DFT results

## tetragonal lutetium copper silicide (LuCu$_2$Si$_2$) (#139)
r2SCAN results
wavelength of the reflectance dip: 510 nm
minimum reflectance of the dip: 43 %

## tetragonal intermetallic Sc$_4$Ir$_3$In (#123)
r2SCAN results
Sc-3d N(E$_F$) per eV per Sc atom: 0.34
Ir-5d N(E$_F$) per eV per Ir atom: 0.47
In-5s N(E$_F$) per eV per In atom: 0.059
In-5p N(E$_F$) per eV per In atom: 0.24